Computed values

## tetragonal Cu1 Mg5 Zn4 (P4/mmm), neutral point defect V$_\text{Zn}$ (8-fold site), supercell size: 40 atoms, reference: pure elements
HSE results
remark: doubtful: it includes the strain energy of another functional's geometry
E$_f$: 0.3 eV

## zinc-blende AlAs (F-43m), (110) surface, 12.1 Å film
SevenNet-0 (machine-learned potential) results
surface energy γ: 0.6 J/m^2

## trigonal In3 O2 Sr9 (P$\bar{3}$m1), neutral point defect In$_\text{i}$, supercell size: 28 atoms, reference: pure elements
GGA-PBEsol results
E$_f$: 2.4 eV

## monoclinic Ag5 F6 (C2/m), (010) surface, 9.7-Å-thick slab
GGA-PBEsol results
average nearest-neighbor distance: 2.182 Å
separation of the film's two opposite outermost atomic planes: 8.162 Å
minimum interatomic distance: 2.060 Å

## palmierite-type Ba$_3$Nb$_2$O$_8$ (R$\bar{3}$m), point defect Au$_\text{Nb}$, 1-in-4 replacement
r²SCAN results
unit-cell edge length a: 6.028 Å
c: 21.56 Å
mean distance between the dopant and its 4 nearest neighbours: 1.970 Å
lattice volume change on a per-atom basis: -0.182 %

## keithconnite (Pd$_{20}$Te$_7$)
PBEsol+DMFT results
largest long-lived d-shell local moment in the paramagnetic state: 0.021 μB
instantaneous d-shell moment (maximum over sites): 0.680 μB

## monoclinic Co3 Ni2 O8 (C2/m), (100) surface, 13.3-Å-thick slab
vdW-DF results
E$_{vac}$ − E$_F$: 5.3 eV

## orthorhombic Cd3 Pb1 S1 Se3 (Pmm2)
r²SCAN results
m$_e$*: 0.43 m_0